[rSCAN] SrS2 [I4/mmm]: effective mass of electrons = 1.03 m_0
[DFT-LDA] Sn2HfZrO6 [P4/mmm] (remark: doubtful): effective mass of electrons = 0.24 m_0
[AM05] ZnTe [P6222]: effective mass of electrons = 0.06 m_0 [observed: ZnTe (cubic (Td), F-43m): electron mass 0.12 m_e (single crystal)]
[DFT (PBE)] Ca2MgZn3O6 [R3]: effective mass of electrons = 0.26 m_0
[DFT (PBE)] YAlN2 [P3m1]: effective mass of electrons = 0.30 m_0
[DFT (PBEsol)] BaSrTi2O6 [Amm2]: effective mass of electrons = 0.62 m_0
[DFT (PBE)] half-Heusler LiZnP, under biaxial strain of +2% in the (001) plane (remark: doubtful: the result may have an error that comes from the set-up or the analysis): effective mass of electrons = 0.33 m_0
[r2SCAN meta-GGA] SrSc2TiO6 [R32]: effective mass of electrons = 1.20 m_0
[DFT-LDA] Mo4SeTe7 [P3m1], +0.5% biaxial strain in the (0001) plane (remark: doubtful): effective mass of electrons = 0.82 m_0
[GLLB-SC] BaPbO3 [Imma] (remark: doubtful: the differences between the cells may be largely numerical noise or rounding): effective mass of electrons = 0.41 m_0
[DFT-LDA] cubic perovskite BaTiO3, under biaxial strain of -2.4% in the (001) plane: effective mass of electrons = 0.52 m_0 [observed: BaTiO3 (P4mm): electron mass 6.5 m_e (n-type)]
[vdW-DF-cx] ZnSnO2 [P4mm], at 6 gigapascals (remark: doubtful): effective mass of electrons = 0.43 m_0
[DFT (PBE)] PbGeSiO6 [P2]: effective mass of electrons = 0.69 m_0
[LAK] Mg3NiO4 [Pm-3m]: effective mass of electrons = 1.52 m_0
[PBE+U] AgCdVO4 [Pnma]: effective mass of electrons = 0.91 m_0
[DFT (PBEsol)] Mg5ZnO6 [Cmmm], at 5 GPa: effective mass of electrons = 0.33 m_0
[DFT (PBE)] AsAlO3 [R3m], at 3 gigapascals: effective mass of electrons = 0.71 m_0
[DFT-LDA] In3Ga4AlS8 [P3m1]: effective mass of electrons = 0.17 m_0
[DFT (PBEsol)] Li2TaNbO6 [R-3], +2% biaxial strain in the (0001) plane: effective mass of electrons = 0.59 m_0
[r2SCAN meta-GGA] ordered Mg0.6Zn0.4O [R-3m]: effective mass of electrons = 0.31 m_0
[DFT (PBEsol)] KNa2LiO2 [I4mm]: effective mass of electrons = 0.37 m_0
[AM05] α-Li3AlH6, +1% uniaxial deformation along [0001]: effective mass of electrons = 0.63 m_0
[DFT (PBEsol)] ordered Ge0.4Si0.6 [R3m], +3% biaxial strain in (0001), no Poisson relaxation (remark: doubtful): effective mass of electrons = 0.13 m_0
[DFT-LDA] Pb5Zr3Ti2O15 [R3m], -1.2% biaxial strain in the (0001) plane (remark: doubtful): effective mass of electrons = 2.12 m_0
[DFT (PBE)] LaYSc2O6 [R32], at 8 GPa: effective mass of electrons = 0.88 m_0
[GFN1-xTB (tight binding)] MoSSe [P-6m2], +1% uniaxial deformation along [11-20] (remark: doubtful: it relaxed to a cell whose proportions differ from the given one's by over 8%): effective mass of electrons = 0.80 m_0
[BLYP] Cd3HgZn2Te6 [P3m1], at 6 gigapascals: effective mass of electrons = 0.07 m_0
[DFT (PBEsol)] KScHf2O6 [Amm2], at 5 gigapascals (remark: doubtful): effective mass of electrons = 1.78 m_0
[GLLB-SC] SnGeN2 [Ima2], -2.25% biaxial strain in the (001) plane: effective mass of electrons = 0.28 m_0
[rSCAN] CaI2, free-standing 2D crystal: effective mass of electrons = 0.65 m_0
[PBE+D3] Al8P7As [Cm] (remark: doubtful): effective mass of electrons = 0.22 m_0
[mBJ] Ba2ZrSnO6 [P4/mmm]: effective mass of electrons = 0.34 m_0